Calculated properties

A (101)-oriented film of MoSi2 (ca. 12 Å thick, outermost silicon exchanged for arsenic) was studied in PBEsol+SOC, where its mean density of states in a window of roughly ±0.2 eV centred on E_F equals 0.223 states/eV per atom.

Within r2SCAN+D3(BJ), TiCu3 (space group Pmmn) is found to have a mean density of states in a window of roughly ±0.2 eV centred on E_F of 0.605 states/eV per atom.

Within DFT-LDA, WIrO4 (space group Cmmm) is found to have a mean density of states in a window of roughly ±0.2 eV centred on E_F of 0.274 states/eV per atom.

The (11-20) surface of rhombohedral LaPt4CuGa2 (space group R-3m) (film thickness 6.4 Å) was studied in BEEF-vdW, where its mean density of states in a window of roughly ±0.2 eV centred on E_F equals 0.559 states/eV per atom.

Within r2SCAN meta-GGA, the (10-11) surface of hexagonal Pt2B (space group P63/mmc) (film thickness 9.8 Å) is found to have a mean density of states in a window of roughly ±0.2 eV centred on E_F of 0.335 states/eV per atom.

Within r2SCAN meta-GGA, the (010) surface of orthorhombic ScZrGa4 (space group Imm2) (film thickness 13.1 Å) is found to have a mean density of states in a window of roughly ±0.2 eV centred on E_F of 0.505 states/eV per atom.

Within r2SCAN+SOC, the (110) surface of Ti5Te4 (space group I4/m) (21.4 Å film) is found to have a mean density of states in a window of roughly ±0.2 eV centred on E_F of 0.732 states/eV per atom.

Within r2SCAN meta-GGA, the (001) surface of orthorhombic HfAs (space group Cmcm) (film thickness 10.9 Å) is found to have a mean density of states in a window of roughly ±0.2 eV centred on E_F of 0.445 states/eV per atom.

Within MS-B86bl, the (110) surface of Mg2AuSn (space group P4/mmm) (6.9 Å film) (remark: doubtful) is found to have a mean density of states in a window of roughly ±0.2 eV centred on E_F of 0.475 states/eV per atom.

Within N12, the (10-10) surface of Pt3Cu (space group R-3m) (5.5 Å film) is found to have a mean density of states in a window of roughly ±0.2 eV centred on E_F of 1.508 states/eV per atom.

Within r2SCAN meta-GGA, the (10-10) surface of hexagonal Hf2IrAl3 (space group P63/mmc) (film thickness 4.5 Å) is found to have a mean density of states in a window of roughly ±0.2 eV centred on E_F of 1.024 states/eV per atom.

The (110) surface of PdCu2Al (space group F-43m) (4.2 Å film) was studied in GGA-PBEsol, where its mean density of states in a window of roughly ±0.2 eV centred on E_F equals 0.379 states/eV per atom.

The (11-20) surface of WMo3Ru4 (space group P-6m2) (6.9 Å film) was studied in vdW-DF3-opt1 (remark: doubtful), where its mean density of states in a window of roughly ±0.2 eV centred on E_F equals 1.176 states/eV per atom.

The (001) surface of monoclinic Lu5Ir2 (space group C2/c) (film thickness 7.0 Å) was studied in HSE06 hybrid DFT, where its mean density of states in a window of roughly ±0.2 eV centred on E_F equals 0.645 states/eV per atom.

Within r2SCAN meta-GGA, a (110) film of Hf3RuPd2 (about 9 Å thick, with Pt for the outermost Pd) is found to have a mean density of states in a window of roughly ±0.2 eV centred on E_F of 0.759 states/eV per atom.

Within optB86b-vdW, the (110) surface of cubic MoMn2Ga (space group Fm-3m) (film thickness 8.2 Å) (remark: doubtful) is found to have a mean density of states in a window of roughly ±0.2 eV centred on E_F of 1.215 states/eV per atom, a spin polarisation near the Fermi level of -10.55 % and a max. atomic spin moment m_s of 3.169 μB.